{"formula": "gaseous Ta(iPr)Cl4⁺", "case": "doublet, cation of: tetrachloro(isopropyl)tantalum", "xc": "ωB97X-D3(BJ)", "Ta–C distance (center to ligand) [Å]": 2.736, "Ta–Cl distance (center to ligand) [Å]": 2.225, "minimum C-Ta-Cl angle [°]": 79, "max. bond angle C-Ta-Cl [°]": 177, "θ_min(Cl–Ta–Cl) [°]": 98, "max. bond angle Cl-Ta-Cl [°]": 119}
{"formula": "gaseous TaPhF4⁻", "case": "doublet, anion of: tetrafluoro(phenyl)tantalum", "xc": "ωB97X-D3(BJ)", "Ta–C distance (center to ligand) [Å]": 2.075, "shortest central atom–ligand distance d(Ta–F) [Å]": 1.934, "max. central atom-ligand distance d(Ta-F) [Å]": 1.950, "minimum C-Ta-F angle [°]": 100, "max. bond angle C-Ta-F [°]": 104, "θ_min(F–Ta–F) [°]": 84}
{"formula": "gaseous TaMe3", "case": "name: trimethyltantalum", "xc": "ωB97X-D3(BJ)", "remark": "a ground state's spin is unsure", "Ta–C distance (center to ligand) [Å]": 2.122, "θ_min(C–Ta–C) [°]": 115, "max. bond angle C-Ta-C [°]": 121}
{"formula": "gaseous TaPhF4", "case": "name: tetrafluoro(phenyl)tantalum", "xc": "ωB97X-D3(BJ)", "Ta–C distance (center to ligand) [Å]": 2.122, "shortest central atom–ligand distance d(Ta–F) [Å]": 1.863, "max. central atom-ligand distance d(Ta-F) [Å]": 1.884, "minimum C-Ta-F angle [°]": 90, "max. bond angle C-Ta-F [°]": 115, "θ_min(F–Ta–F) [°]": 90}
{"formula": "gaseous Ta(tBu)Cl4", "case": "name: (tert-butyl)tetrachlorotantalum", "xc": "ωB97X-D3(BJ)", "Ta–C distance (center to ligand) [Å]": 2.131, "shortest central atom–ligand distance d(Ta–Cl) [Å]": 2.302, "max. central atom-ligand distance d(Ta-Cl) [Å]": 2.320, "minimum C-Ta-Cl angle [°]": 96, "max. bond angle C-Ta-Cl [°]": 110, "θ_min(Cl–Ta–Cl) [°]": 87}
{"formula": "gaseous TaEt5", "xc": "PBE0-D3(BJ)", "coordination bond length Ta-C, central atom to ligand [Å]": 2.173, "IAO net atomic charge on the central tantalum atom [e]": 1.39, "QTAIM atomic charge q(Ta) at the central atom [e]": 2.27}